Task: estimate the r2SCAN result for LaMgRh (Pnma, No. 62).
Answer: real part of the relative permittivity at 633 nm 3.8 and ε″(633 nm) 21

Q: What does r2SCAN give for Th3Ge2 (P4/mbm, No. 127)?
A: The CIELAB lightness L* is 82, the CIE a* is 0.00, the yellowness (b*) is 6 and the C* value in CIELAB color space is 6.

Task: estimate the r2SCAN result for Sr2YGaS5 (Cmc21).
Answer: number of electrons in occupied 4d states per Y atom 1.8, number of electrons in occupied 4s states per Ga atom 1.0, normalized first moment of the occupied Ga 4s projected density of states about the VBM -7.33 eV, number of electrons in occupied 4p states per Ga atom 1.7, number of electrons in occupied 3p states per S atom 5.0 and normalized first moment of the occupied S 3p projected density of states about the VBM -1.62 eV

Task: estimate the r²SCAN+U result for ZnFeRhO4 (Imma, No. 74).
Answer: conduction-band effective mass 3.30 m0

Q: What does r²SCAN+U give for Y2CoCrO6 (P21/c)?
A: The calculated band gap is 1.87 eV.

Q: What does r2SCAN give for Ta3Nb2 (I4/mmm, No. 139)?
A: The volume-normalized absorption cross section of a small nanosphere in water (400–700 nm) is 16 μm²/μm³ and the volume-normalized absorption cross section of a small nanosphere in water (700–1350 nm) is 4.1 μm²/μm³.

Q: What does r²SCAN+rVV10 give for Ag5HgCl12 (P-1, No. 2)?
A: The conduction-band effective mass is 24.00 m0.

Task: estimate the GW (G₀W₀@r²SCAN) result for Sc6IrO12 (R-3, No. 148).
Answer: calculated smallest direct band-gap energy E_g,dir 1.90 eV, QP renormalization factor Z_VBM 0.72 and CBM quasiparticle weight Z 0.72

Task: estimate the r2SCAN result for Ba3Ag2Sn4 (C2/m, No. 12).
Answer: nearest-neighbour Ag–Sn distance 2.73 angstrom and nearest-neighbour Ba–Sn distance 3.71 angstrom

Q: What does r²SCAN+rVV10 give for HfTi4Te10 (P-3m1, No. 164)?
A: The cell volume per atom is 27.9 Å³ per atom.

Q: What does r2SCAN give for Y2Sc3Ga4 (P21/c, No. 14)?
A: The product of resistivity and electron mean free path along the least favourable axis is 55.4 ×10⁻¹⁶ Ω m².

Task: estimate the r2SCAN result for Li3BiO3 (P-1, No. 2).
Answer: electron m* at 4° relative to [10−1] 1.1 m0, electron m* at 16° relative to [01−1] 1.7 m0 and electron m* at 11° relative to [110] 4.8 m0

Q: What does r2SCAN give for NiRu4Ir5 (P4/mmm, No. 123)?
A: The average partial charge on nickel by Bader partitioning is 0.26 e, the average partial charge on ruthenium by Bader partitioning is 0.28 e and the average partial charge on iridium by Bader partitioning is -0.27 e.

Task: estimate the GW (G₀W₀@r²SCAN) result for Mg2HgTe3 (Cc, No. 9).
Answer: calculated smallest direct band-gap energy E_g,dir 2.51 eV, QP renormalization factor Z_VBM 0.77, CBM quasiparticle weight Z 0.79, bandgap calculated with spin–orbit coupling (SOC) 2.27 eV and calculated E_g^dir (with SOC) 2.27 eV

Task: estimate the r²SCAN+rVV10 result for TlAgInCl6 (C2, No. 5).
Answer: ΔE_f -1.10 eV/atom

Task: estimate the r²SCAN+U result for Mn3Ti(PO4)4 (Pm, No. 6).
Answer: stiffness matrix element C46 0.0 GPa

Task: estimate the r²SCAN+U+rVV10 result for Rb3Mn2I8 (R-3m, No. 166).
Answer: DOS(E_F) (with SOC) 0.41 per eV per atom

Task: estimate the r²SCAN shifted to the HSE06 gap + SOC result for Sr2BiBr (R-3m, No. 166).
Answer: long-wavelength refractive index 2.67, ε_inf 7.14, refractive index n (λ = 589 nm) 2.72, static electronic birefringence 0.039, birefringence at a wavelength of 589 nm 0.476 and energy at which direct absorption first reaches 1 per micrometre 0.95 eV

Q: What does r²SCAN+rVV10 give for C16H12F6N2O2Pd (P-1)?
A: The cell volume per atom is 10.2 Å³ per atom.

Task: estimate the r2SCAN result for TaNiB2 (Pnma, No. 62).
Answer: stiffness matrix element C11 537 GPa, stiffness matrix element C12 211 GPa, stiffness matrix element C13 136 GPa, stiffness matrix element C22 535 GPa, stiffness matrix element C23 184 GPa and stiffness matrix element C33 586 GPa

Task: estimate the r2SCAN result for Cu5GaSe6 (Fmm2).
Answer: nearest-neighbour Cu–Se distance 2.34 angstrom and nearest-neighbour Ga–Se distance 2.42 angstrom

Task: estimate the r2SCAN result for Sn2P5O15 (Pc).
Answer: conduction-band effective mass 24.00 m0

Task: estimate the r²SCAN+rVV10 result for Ta4CTe8 (Pbam, No. 55).
Answer: ħω_p 2.13 eV, root mean square (RMS) electron velocity on the Fermi surface 3.70 ×10⁵ m/s, figure of merit ρ_0λ 45.4 ×10⁻¹⁶ Ω m², lowest Drude plasma frequency 0.80 eV, maximum plasma frequency 3.44 eV and best-axis ρλ 18.4 ×10⁻¹⁶ Ω m²

Q: What does r²SCAN+rVV10 give for C16H20CoN14S2 (P-1, No. 2)?
A: The cell volume per atom is 10.1 Å³ per atom.